Crystal & Symmetry & Case & experiment & Theory & Result \\
\hline
zinc-blende aluminium antimonide & - & (110) face, 8.7 Å slab & electron affinity 3.65 eV (single crystal, (110) face, photoelectric threshold minus gap) & PBE+D3 & electron affinity χ 3.98 eV \\
wurtzite AlN & P63mc & neutral N vacancy, 36-atom cell & - & LDA & mean outward NN displacement Δr around the defect -0.025 Å; largest host-atom relaxation distance 0.036 Å \\
disodium telluride & Pnma, #62 & As atom occupying a Te lattice site (As_Te), 1 of 8 replaced & - & PBE & lattice parameter along the a axis 7.881 Å; unit cell dimension b 4.767 Å; c 9.402 Å; average distance from the dopant site to its 9 nearest neighbors 3.178 Å; change in average atomic volume -1.728 % \\
Co4GeSi3 & Pm, #6 & - & - & PET-OMat-S (machine-learned potential) & Debye temperature from elastic wave velocities 513.3 K \\